DFT results

## gaseous Ir(O)H2, name: dihydridooxoiridium
ωB97X-D3(BJ) results
harmonic wavenumber of normal mode 1 of 6 in order of increasing frequency: 455 cm⁻¹
harmonic wavenumber of normal mode 2 of 6 in order of increasing frequency: 541 cm⁻¹
harmonic wavenumber of normal mode 3 of 6 in order of increasing frequency: 763 cm⁻¹
harmonic wavenumber of normal mode 4 of 6 in order of increasing frequency: 1013 cm⁻¹
harmonic wavenumber of normal mode 5 of 6 in order of increasing frequency: 2308 cm⁻¹
harmonic wavenumber of normal mode 6 of 6 in order of increasing frequency: 2325 cm⁻¹

## uncharged 180° domain wall in an SnS-type monolayer of SnS, at +2% strain along the armchair axis with the other axis held, started on a row with an upper metal, two walls per 10 cells
GGA-PBEsol results
remark: not checked against measurements; the walls overlap; the wall may be at a saddle, and functionals differ widely
domain wall energy (negative if stripe domains are favored): 12.32 meV/Å
ratio of the peak polar displacement between domain walls to that of the monodomain layer: 0.84

## indium zinc oxide (amorphous, 1 In per 3 Zn), O atom (neighbours Zn at 1.88 Å (which has 3 O), Zn at 1.94 Å (3 O), Zn at 1.94 Å (4 O), Zn at 2.07 Å (5 O); 2.75 Å from the defect) at an O vacancy holding one H (charge +1; as H on metal; the missing O was bonded to 2 In and 1 Zn; nearest metals Zn at 1.8 Å, In at 2.1 Å, Zn at 2.7 Å, In at 2.7 Å and Zn at 2.9 Å)
HSE06 ΔSCF on r2SCAN geometries results
remark: not checked against measurements; a learned potential made the glass; includes a lasting rearrangement of the glass; without the cell's charged background, about 0.2 eV higher per unit of positive charge
O 1s BE shift vs. mean O BE of the defect-free film: 0.37 eV

## one Pt atom on free-standing monolayer 1H-MoS2 with O substituting both S atoms of one column
rev-vdW-DF2 on r2SCAN+rVV10 geometries results
remark: the same calculation in r2SCAN+rVV10 missed its lab check; a site away from the opening is lower
binding energy at the most stable site, relative to the free atom (positive = bound): 2.79 eV
energy relative to an adatom on the pristine sheet at its deepest site: 0.29 eV

## decomposition of surface-bound BH2OC(CH3)(CHC(CH3)(O)) to adsorbed acetylacetonate and adsorbed BH2 on nickel (111), acac: acetylacetonate
harmonic transition-state theory on optB88-vdW//rev-vdW-DF2 results
remark: the same calculation in rev-vdW-DF2 missed its lab check on barriers
log10 k_fwd (s⁻¹) at 200 °C: 5.2
log10 k_fwd (s⁻¹) at 300 °C: 6.6
log10 k_fwd (s⁻¹) at 400 °C: 7.7
log10 k_b (s⁻¹ per site, unit coverages) at 300 °C: 8.6
log10 of the reactive sticking coefficient at 300 °C: -0.5

## polar orthorhombic (Pca21) ZrO2 with Mg on 3.12% of the cation sites and compensating vacancies on 1.56% of the O sites, (001) film at -3% biaxial strain, one quasi-random Zr31MgO63 cell
r2SCAN+rVV10 results
remark: not checked against measurements
lattice parameter a: 5.103 angstrom
unit-cell parameter b: 4.907 angstrom
lattice constant c: 5.199 angstrom

## atomic F on Si-terminated PtSi(011) (axes b < a < c)
detailed balance with unit sticking on rev-vdW-DF2 results
remark: this method missed its lab check on binding energies
log₁₀ of the desorption rate coefficient in s⁻¹ at 200 °C: -45.4
log₁₀ of the desorption rate coefficient in s⁻¹ at 300 °C: -34.9
log₁₀ of the desorption rate coefficient in s⁻¹ at 400 °C: -27.6

## reaction Al(dmap)(CH3)* → Al(dmap)* + CH3* on Al/Ni-terminated NiAl(110), dmap: 1-dimethylamino-2-propoxide
rev-vdW-DF2 results
remark: this method missed its lab check
activation energy from the adsorbed reactant: 1.16 eV

## hydroxylated MgO(111), with 13.1 bridging OH per nm², reaction OH* + aniline → NHPh* + H2O (surface group's replacement), 0.91 nm² cell
r2SCAN+rVV10 results
remark: not checked against measurements; a lower path may exist; the product isn't quite the equation's
activation barrier relative to the adsorbed state: 2.64 eV
E_TS relative to separated reactants: 2.05 eV
reverse barrier from the adsorbed products: 0.13 eV

## cubic cobalt monosilicide (CoSi) in P213, P randomly substituted for Si, c = 12.0/100 per lattice site, or 24% relative to Si sites only
LDA on PBEsol geometries results
N(E_F): 0.52 states/(eV atom)

## wurtzite Al0.75Sc0.25N with Hf on 8.33% of the cation sites and C on 8.33% of the anion sites, zero pressure, single Al32Sc12Hf4C4N44 SQS realization, uniform (no nucleation or domain walls) switching through the layered hexagonal structure
HSE06 on r2SCAN+rVV10 geometries results
remark: not checked against measurements
switching barrier E_b: 95.9 meV per formula unit

## gallium zinc oxide (amorphous, 1 Ga per 2 Zn), O atom (bonded to 1 Ga and 3 Zn; 3.66 Å from the defect) at an O vacancy holding two H (charge 0; as two H on metals; the missing O was bonded to 2 Ga and 1 Zn; nearest metals Ga at 1.8 Å, Zn at 2.0 Å, Zn at 2.5 Å, Zn at 2.6 Å and Zn at 3.5 Å)
r2SCAN meta-GGA results
remark: not checked against measurements; a learned potential made the glass; includes a lasting rearrangement of the glass; with the core hole its sign may differ
O 1s XPS binding energy shift (initial-state approximation) referenced to the mean of all O sites in the defect-free film: 0.44 eV
O 1s binding energy shift in the initial-state approximation, relative to the same atom without the defect: 0.12 eV

## Si substituting for Al at the Σ3 (111)[1-10] symmetric tilt grain boundary in CsCl-type RhAl, one solute atom per 0.61 nm²
RPBE results
remark: not checked against measurements; the fracture surfaces are metastable
Rice-Wang strengthening energy per solute atom (positive = strengthening, negative = embrittling), solute in its most stable site on either fracture surface: -0.56 eV

## wurtzite aluminum nitride in P63mc, hydrogen-vacancy pair (H_i–V_N), charge +1, spin 1/2, about C1 symmetry, nucleus: N with 4 Al at 1.86 to 1.89 Å, 1.86 Å from the atom with the most spin, mean of 2 alike
HSE06 hybrid DFT results
remark: this charge is never the stable one; the sign means little, as η is near 1
quadrupolar coupling constant C_Q for nitrogen-14: 0.19 MHz
EFG asymmetry (V_xx − V_yy)/V_zz: 0.91

## Si(110) slab with H atoms on the remaining surface sites, band of the Ge-H stretch of GeH bonded to Ge and two Si (one mode per cell) at the reacting site before the step GeH3* → GeH* + H2(g) (at two bonded surface atoms (Ge-GeH3 and Ge-H)), cell area 1.3 nm²
r2SCAN+rVV10 results
⟨d⟩ of the stretching bonds: 1.542 angstrom
Cartesian force constant of the bonded pair projected onto the bond axis: 14.8 eV/Å²

## *CH3OH → *CH3 + *OH on the Si-terminated (112) facet of tetragonal-phase WSi2
optB88-vdW//rev-vdW-DF2 results
remark: the same calculation in rev-vdW-DF2 missed its lab check; a structure isn't fully relaxed
activation energy from the adsorbed reactant: 0.74 eV
transition-state energy referenced to the vapour-phase reactant: 0.03 eV